When a surface Zr atom (bonded to 6 O, and to Cl of the adsorbate; 1.5 Å below the adsorbate-free surface's top heavy atom; one of 2 alike) beside intact adsorbed SiHCl3 on hydroxylated (1̄11) face of monoclinic-phase ZrO₂ bearing 4.5 bridging OH groups per square nanometer (0.75 nm⁻² coverage) is calculated with r2SCAN+rVV10 (remark: at best metastable, as a reacted form is lower; a bond of the surface opens), the shortest Zr–O bond is 2.05 Å, the maximum Zr–O bond length is 2.31 Å and the Zr–Cl bond length to the adsorbate is 2.81 Å.